DFT results

We ran optB88-vdW//r2SCAN+rVV10 on the reaction [C2H5O]* + Mo(CO)6 → [C2H5O]Mo(CO)5* + CO at a full inhibitor layer of ethanol (bound by EtOH → C2H5O* + ½ H2; 5.9 per nm²) on clean molybdenum (110) surface (simulation cell cross-section 1.54 nm²) (remark: not checked against measurements) and found that its E(adsorbed products) − E(separated reactants) is -0.43 eV.
We ran HSE06-D3(BJ)//r2SCAN+rVV10 on the reaction pyridine → C5H5N(H)* (in which the surface's O-H bond parts, with what it took from the surface in brackets) on amorphous TiO2 with 4.1 OH per nm² (1.46 nm² cell) (remark: not checked against measurements; one patch of a glass that a learned potential made) and found that its E(adsorbed products) − E(separated reactants) is -1.61 eV.
We ran rev-vdW-DF2 on the reaction cyclo[C(CH2CH3)CH(O)CHCHCHCH]* + O* → cyclo[C(CH2CH2)CH(O)CHCHCHCH]* + OH* on Ru(10-15) (remark: not checked against measurements) and found that its reaction energy at infinite separation of the adsorbed species is 0.04 eV.
When the elementary step Al(CH3)2Cl2* + NiCl* → Al(CH3)Cl2* + Ni(CH3)Cl* on Al/Ni-terminated NiAl(110) is calculated with r2SCAN+rVV10//rev-vdW-DF2 (remark: this method puts whole depositions too far uphill), the reaction energy at infinite separation of the adsorbed species is -0.87 eV.
When the reaction [C6H4N3]* + MoCl5 → Cl* + [C6H4N3]MoCl4 at a full inhibitor layer of benzotriazole (bound by benzotriazole + OH* → C6H4N3* + H2O; 2.1 per nm²) on amorphous SiO2 with 4.1 OH/nm² (simulation cell cross-section 1.45 nm²) is calculated with rev-vdW-DF2//r2SCAN+rVV10 (remark: not checked against measurements; one patch of a glass that a learned potential made; the slab has a lower form), the reaction energy between isolated reactants and isolated products is 0.59 eV.
We ran r2SCAN+rVV10 on the reaction Et2S → C2H5S* + C2H5* (Et2S = diethyl sulfide) on clean tungsten (110) surface (simulation cell cross-section 1.13 nm²) (remark: not checked against measurements) and found that its E(adsorbed products) − E(separated reactants) is -3.75 eV.
When the reaction O-H* + HfCp2Me2 → O-Hf(C5H5)2Me* + CH4 (HfCp2Me2 = bis(cyclopentadienyl)dimethylhafnium) at a full inhibitor layer of acetylacetone (enol) (bound by Hacac + OH* → C5H7O2* + H2O; 3.3 per nm²) on amorphous HfO2 with 6.7 OH/nm² (simulation cell cross-section 1.19 nm²) is calculated with optB88-vdW//r2SCAN+rVV10 (remark: not checked against measurements; a spectator ligand has slipped on or left its metal; a surface atom is drawn up, over an unknown barrier; one patch of a glass that a learned potential made), the E(adsorbed products) − E(separated reactants) is -0.39 eV.
We ran HSE06-D3(BJ)//r2SCAN+rVV10 on the reaction C8H17S* + H* → OctSH at a full inhibitor layer of 1-octanethiol (bound by OctSH + OH* → C8H17S* + H2O; 4.5 per nm²) on amorphous Al2O3 with 7.2 OH/nm² (simulation cell cross-section 1.11 nm²) (remark: r2SCAN+rVV10 missed its lab check on layers' densities and losses; one patch of a glass that a learned potential made; the slab has a lower form) and found that its energy change of reaction, with the products still adsorbed is 0.76 eV, its reaction energy including product desorption is 1.64 eV and its desorption energy E_des of the gas-phase product is 0.88 eV.
We ran ωB97M-V//r2SCAN+rVV10 on the reaction O-H* + Ru(PhEt)(Et-chd) → O-Ru(PhEt)(Et-chd·H)* (Ru(PhEt)(Et-chd) = (1-ethyl-1,4-cyclohexadiene)(ethylbenzene)ruthenium) on hydroxylated monoclinic ZrO2(-111), with 4.5 bridging OH per nm² (1.33 nm² cell) (remark: not checked against measurements) and found that its E(adsorbed products) − E(separated reactants) is -0.40 eV.
When the reaction Si-H* + SiCl4 → Si-Cl* + SiHCl3 on H-capped silicon (100)-(2×1) surface, one H on each atom of the dimers (simulation cell cross-section 1.18 nm²) is calculated with HSE06-D3(BJ)//r2SCAN+rVV10 (remark: not checked against measurements), the E(adsorbed products) − E(separated reactants) is -0.54 eV, the reaction energy between isolated reactants and isolated products is -0.13 eV and the desorption energy E_des of the gas-phase product is 0.41 eV.
When the reaction N-SiCl3* + N2H4 → N-SiCl2(NHNH2)* + HCl (co-reactant's ligand exchange; following N-H* + SiCl4 → N-SiCl3* + HCl; the grafted Si is bonded to one NH of the surface) on β-Si3N4(0001) with 6.0 NH2 and 6.0 NH per nm² (1.50 nm² cell) is calculated with RPBE//r2SCAN+rVV10 (remark: not checked against measurements; other bonds change too), the energy of the separated products relative to the separated reactants is 0.44 eV, the energy change from separated reactants to products still adsorbed on the surface is -0.09 eV and the desorption energy E_des (gaseous product) is 0.53 eV.